## Ruddlesden-Popper Sr$_{5}$Ti$_{4}$O$_{13}$ with 2 La and 2 Na substituting for Sr per 2 formula units, lowest arrangement found, stress-free, space group P1
r²SCAN+rVV10 results
remark: not checked against measurements; its symmetry isn't settled
normalized projection of the VBM onto O atoms: 0.98
proportion of the conduction band edge derived from titanium states: 0.95

## anatase cell of 16 TiO$_{2}$ units with indium replacing 1 of the titanium atoms and 1 Li in the interstices, lowest arrangement found, stress-free, space group Pm
r²SCAN+rVV10 results
remark: not checked against measurements; functionals give different space groups
normalized projection of the VBM onto O atoms: 0.97
proportion of the conduction band edge derived from titanium states: 0.97

## (Pb + Ta)-doped rutile TiO$_{2}$ (16-f.u. cell, Ti sites substituted with 1 Pb and 2 Ta), lowest arrangement found, stress-free, space group P1
r²SCAN+rVV10 results
remark: not checked against measurements; the rutile cell can't hold a distortion that may lower it
normalized projection of the VBM onto O atoms: 0.43
normalized projection of the VBM onto Pb atoms: 0.34
normalized projection of the VBM onto Ti atoms: 0.21
proportion of the conduction band edge derived from titanium states: 0.92
proportion of the conduction band edge derived from oxygen states: 0.06

## perovskite PbTiO3, (110) film at -2% biaxial strain, space group Pm
r²SCAN+rVV10 results
remark: not checked against measurements
normalized projection of the VBM onto O atoms: 0.66
normalized projection of the VBM onto Pb atoms: 0.33
proportion of the conduction band edge derived from titanium states: 0.96